breaking of the Sc-O bond in a cluster model of Sc<sub>2</sub>O<sub>3</sub>, Sc(OH)F(H<sub>2</sub>O)-OSc(OH)<sub>2</sub>(H<sub>2</sub>O), by HF with H<sub>3</sub>O⁺ participation in the aqueous phase, 3 further explicit waters, etchant at 1 mol/L, its parts already together, an alternative to the lowest path found, a path on which the metal first binds the new group by ωB97M-V/C-PCM//B3LYP-D4 (remark: this method missed its lab check; the metal has fewer neighbors than in many solids, so may react far more easily than its film; the metal may hold too few waters; ωB97M-V's barriers on metals are below measured ones; forms with a further bridge, which can be much lower, were left out) → maximum Gibbs energy rise from the reactants or any minimum to a later transition state at 25 °C 68.1 kJ/mol
Ge-Ge bond oxidation by HO<sub>2</sub>⁻ in water (Ge cluster model Ge(OH)<sub>2</sub>F-GeH<sub>3</sub>), 3 further explicit waters, etchant at 1 mol/L, multistep oxidation by r2SCAN-D4/SMD//B3LYP-D4 (remark: this method missed its lab check; ωB97M-V's barriers for Ge and SiGe are far above those from measured etch rates) → maximum Gibbs energy rise from the reactants or any minimum to a later transition state at 25 °C 30.7 kJ/mol, log10 k (Eyring, per bond, k in s⁻¹, 25 °C, 1 M etchant) 7.4
H<sub>3</sub>PO<sub>4</sub>-aided breaking of the Si-Si bond by H2O under aqueous conditions in silicon modeled as the cluster SiH<sub>2</sub>F-SiH<sub>3</sub>, 3 further explicit waters, etchant at 1 mol/L, an alternative to the lowest path found, associative path by r2SCAN-D4/SMD//B3LYP-D4 (remark: this method missed its lab check) → maximum Gibbs energy rise from the reactants or any minimum to a later transition state at 25 °C 97.4 kJ/mol
the aqueous cleavage of the Si-O bond of Si(CH2CH2CF3)(OH)2-OSiH3 (a cluster model of a low-k film or a silane's monolayer) by HF2⁻, 3 further explicit waters, etchant at 1 mol/L, associative path by PBE0-D3(BJ)/SMD//B3LYP-D4 (remark: this method missed its lab check) → maximum Gibbs energy rise from the reactants or any minimum to a later transition state at 25 °C 62.5 kJ/mol, log10 k (Eyring, per bond, k in s⁻¹, 25 °C, 1 M etchant) 1.8
hydrolytic Si–N scission mediated by aqueous NH<sub>3</sub> in a Si(NHSiH<sub>3</sub>)(NH<sub>2</sub>)<sub>2</sub>-NHSiH<sub>3</sub> cluster representing silicon nitride, 3 further explicit waters, etchant at 1 mol/L, associative path by PBE0-D3(BJ)/SMD//B3LYP-D4 (remark: this method missed its lab check; ωB97M-V's Si-N barriers are far below those from measured etch rates) → maximum Gibbs energy rise from the reactants or any minimum to a later transition state at 25 °C 59.6 kJ/mol, log10 k (Eyring, per bond, k in s⁻¹, 25 °C, 1 M etchant) 2.4
Si-H cleavage, Si(CH<sub>3</sub>)<sub>3</sub>-H cluster for H-rich SiC or SiCO, HF<sub>2</sub>⁻, aqueous, 3 further explicit waters, etchant at 1 mol/L, direct path with no adduct by DLPNO-CCSD(T)/CBS//B3LYP-D4 plus ωB97M-V/SMD solvation (remark: this method missed its lab check) → maximum Gibbs energy rise from the reactants or any minimum to a later transition state at 25 °C 103.4 kJ/mol, log10 k (Eyring, per bond, k in s⁻¹, 25 °C, 1 M etchant) -5.3
OH⁻ attack on an Al(OH)<sub>2</sub>(H<sub>2</sub>O)-NH<sub>2</sub> cluster representing AlN with Al–N bond rupture in aqueous medium, 3 further explicit waters, etchant at 1 mol/L, hydrolysis by ωB97M-V/SMD//B3LYP-D4 (remark: this method missed its lab check; the metal has fewer neighbors than in many solids, so may react far more easily than its film; the metal may hold too few waters; ωB97M-V's barriers on metals are below measured ones) → maximum Gibbs energy rise from the reactants or any minimum to a later transition state at 25 °C 3.9 kJ/mol, log10 k (Eyring, per bond, k in s⁻¹, 25 °C, 1 M etchant) 12.1
the aqueous oxidation of the Si-Si bond of SiH(OSiH3)2-SiH3 (a cluster model of silicon's native oxide) by peracetic acid with HF, 3 further explicit waters, etchant at 1 mol/L, its parts already together, multistep oxidation by PBE0-D3(BJ)/SMD//B3LYP-D4 (remark: this method missed its lab check) → maximum Gibbs energy rise from the reactants or any minimum to a later transition state at 25 °C 85.1 kJ/mol, log10 k (Eyring, per bond, k in s⁻¹, 25 °C, 1 M preassociated etchant) -2.1